DFT results

Calculations on the reaction [C3H3N2]H* + Hf(NMe2)4 → [C3H3N2]Hf(NMe2)3* + HNMe2 (Hf(NMe2)4 = tetrakis(dimethylamido)hafnium) at a full inhibitor layer of imidazole (bound by imidazole + OH* → C3H3N2* + H2O; 3.3 per nm²) on amorphous HfO<sub>2</sub> with 6.7 OH/nm² (1.19 nm² slab cell, gas phase at 10 Pa) with transition-state theory on rev-vdW-DF2//r2SCAN+rVV10 (remark: not checked against measurements; one patch of a glass that a learned potential made; with estimated vibrations) yield a lg(r<sub>net</sub> / s⁻¹) per site, competing pathways excluded, T = 150 °C of 4.1, a lg(r<sub>net</sub> / s⁻¹) per site, competing pathways excluded, T = 250 °C of 3.0 and a lg(r<sub>net</sub> / s⁻¹) per site, competing pathways excluded, T = 350 °C of 1.9.

Calculations on the reaction Si(OH)(OtBu)3 → Si(OtBu)3* + OH* (Si(OH)(OtBu)3 = tris(tert-butoxy)(hydroxy)silane) at a full inhibitor layer of (dimethylamino)trimethylsilane (bound by SiMe3(NMe2) → SiC5H14N* + ½ H2; 2.0 per nm²), less one molecule per cell, on W(110) (clean surface) (surface cell area 1.48 nm²) with rev-vdW-DF2//r2SCAN+rVV10 (remark: not checked against measurements) yield a transition-state energy relative to the separated reactants of 0.21 eV, a surface reaction barrier starting from the adsorbed state of 1.47 eV, a shift of the transition-state energy by the inhibitor, inhibited less uninhibited surface, each at its best site of 1.72 eV and a reaction energy from the separated reactants to the adsorbed products of -0.83 eV.